{"formula": "ruthenium (Ru)", "sg": "#194", "case": "Sn impurity on the (0001) surface, (01-19) vicinal slab, no reconstruction, alternating A/B steps, avg. terrace width 10.5 Å, step type: B (close-packed, triangular microfacet), coverage: 1 Sn per 8.1 Å of step, adatom site: terrace hcp", "xc": "DFT-PBEsol", "remark": "converged only to about 0.04 eV", "ΔΦ relative to the clean surface [eV]": -0.09}
{"formula": "copper (Cu)", "sg": "#225", "case": "atomic fluorine adsorbed on the (100) surface, F adsorbed at the step and coordinated to 2 Cu in the edge row, on unreconstructed stepped (9 -1 1) with 11.4 Å terraces and steps parallel to [011], one F every 7.6 Å along the step", "xc": "DFT-PBEsol", "remark": "converged only to about 0.04 eV", "ΔΦ relative to the clean surface [eV]": 0.50}